At the PBEsol level, Nb4Ge3 (I4/mmm) shows a formation enthalpy of -0.35 eV per atom.

At the HSE06 level, monoclinic ScBiS2 (C2/c, no. 15) (remark: doubtful: it includes the strain energy of another functional's geometry) shows a formation enthalpy of -1.39 eV per atom.

According to RPA@r2SCAN, tetragonal Au2SnSb (P4/mmm, no. 123) has a formation enthalpy of -0.02 eV per atom.

According to r2SCAN, tetragonal BaCuAs (I4_1md, no. 109) has a formation enthalpy of -0.87 eV per atom.

According to MACE-MPA-0 (machine-learned potential), tetragonal LiAlSe2 (I-42d, no. 122) has a formation enthalpy of -1.10 eV per atom.

At the SCAN level, hexagonal Cs6AgAuO2 (P-6m2, no. 187) shows a formation enthalpy of -0.80 eV per atom.

At the WC level, monoclinic Li3NbO4 (P2/c, no. 13) (remark: doubtful: it includes the strain energy of another functional's geometry) shows a formation enthalpy of -2.53 eV per atom.

According to PET-MAD-S 1.6 (machine-learned potential), cubic Nb2MoAl (Pm-3m, no. 221) has a formation enthalpy of -0.19 eV per atom.

At the PBEsol level, orthorhombic Ca3In (Cmcm, no. 63) shows a formation enthalpy of -0.27 eV per atom.

According to RPA@r2SCAN, cubic NaLaRuH6 (F-43m, no. 216) (remark: doubtful: it includes the strain energy of another functional's geometry) has a formation enthalpy of -0.50 eV per atom.

At the MS-PBEl level, cubic SrZn5 (F-43m, no. 216) shows a formation enthalpy of -0.02 eV per atom.

At the HSE06 level, tetragonal SrCoZnGa2 (P4/mmm, no. 123) (remark: doubtful: it includes the strain energy of another functional's geometry) shows a formation enthalpy of -0.19 eV per atom.